Computed values

1. MoSeTe (P-6m2): HSE06@PBE calculated smallest direct gap 1.067 eV
2. Zn2SSe (P-4m2): LDA calculated band gap Eg 1.60 eV
3. wurtzite aluminium phosphide: PBE reciprocal of the direction-averaged inverse hole effective mass 0.440 m_0
4. Zn3S2Se (P3m1): PBE wavenumber of the lowest-lying optical phonon at the Brillouin zone centre (negative if imaginary) 53.50 cm⁻¹, average electronic part of the relative permittivity 6.391, n_avg (long-wavelength limit, mean over directions) 2.528
5. La2TaAsO8 (Cm), -1% isotropic strain within the (001) plane: PBE calculated smallest direct gap 2.393 eV
6. Hf2TaSe6, nanosheet: LDA DOS within ~0.2 eV of EF 0.333 states/eV per atom
7. V3BiSb (R-3m), +0.5% isotropic strain within the (0001) plane: MS2 calculated band gap Eg 0.00 eV
8. SrCd2Ag (P4/mmm), in the SrIn2Ag lattice: PET-OMat-S (machine-learned potential) (remark: without LO-TO splitting) ω_max(Γ) 98 cm⁻¹
9. TiWO5 (Amm2): LDA DOS within ~0.2 eV of EF 0.089 states/eV per atom
10. ZrAlCSi (R3m): PBE DOS within ~0.2 eV of EF 0.415 states/eV per atom, Fermi velocity averaged over the Fermi surface 4.603 10⁵ m/s
11. MoSSe, sheet, +1% biaxial strain in its plane: PBE E(ε) − E(0) 2.476 meV per atom, mean in-plane 2D stress (positive = tensile) 1.428 N/m
12. rhenium ditelluride (ReTe2) (P-3m1): rev-vdW-DF2 atomic volume 25.3 Å^3/atom